We ran G0W0@ωB97X-D3(BJ)//ωB97X-D3(BJ) on gaseous CoF4 (name: cobalt tetrafluoride) (remark: not checked against measurements) and found that its binding energy of occupied level 1 (counted from the highest, with levels of like energy grouped) is 14.8 eV, its binding energy of occupied level 2 (counted from the highest, with levels of like energy grouped) is 15.0 eV, its binding energy of occupied level 3 (counted from the highest, with levels of like energy grouped) is 15.8 eV, its binding energy of occupied level 4 (counted from the highest, with levels of like energy grouped) is 15.9 eV, its binding energy of occupied level 5 (counted from the highest, with levels of like energy grouped) is 16.1 eV and its binding energy of occupied level 6 (counted from the highest, with levels of like energy grouped) is 16.6 eV. When gaseous Hf(MeCp)(NMe2)2 (name: bis(dimethylamido)(methylcyclopentadienyl)hafnium) is calculated with G0W0@ωB97X-D3(BJ)//ωB97X-D3(BJ) (remark: not checked against measurements), the binding energy of occupied level 1 (counted from the highest, with levels of like energy grouped) is 5.4 eV, the binding energy of occupied level 2 (counted from the highest, with levels of like energy grouped) is 7.8 eV, the binding energy of occupied level 3 (counted from the highest, with levels of like energy grouped) is 8.2 eV, the binding energy of occupied level 4 (counted from the highest, with levels of like energy grouped) is 8.6 eV, the binding energy of occupied level 5 (counted from the highest, with levels of like energy grouped) is 8.9 eV and the binding energy of occupied level 6 (counted from the highest, with levels of like energy grouped) is 10.9 eV. We ran G0W0@ωB97X-D3(BJ)//ωB97X-D3(BJ) on gaseous GaMe3(thf) (name: trimethyl(tetrahydrofuran)gallium) and found that its binding energy of occupied level 1 (counted from the highest, with levels of like energy grouped) is 9.0 eV. We ran G0W0@ωB97X-D3(BJ)//ωB97X-D3(BJ) on gaseous NbOCl (name: chlorooxoniobium) (remark: not checked against measurements) and found that its binding energy of occupied level 1 (counted from the highest, with levels of like energy grouped) is 8.0 eV, its binding energy of occupied level 2 (counted from the highest, with levels of like energy grouped) is 8.2 eV, its binding energy of occupied level 3 (counted from the highest, with levels of like energy grouped) is 11.3 eV, its binding energy of occupied level 4 (counted from the highest, with levels of like energy grouped) is 11.5 eV, its binding energy of occupied level 5 (counted from the highest, with levels of like energy grouped) is 11.8 eV and its binding energy of occupied level 6 (counted from the highest, with levels of like energy grouped) is 12.1 eV.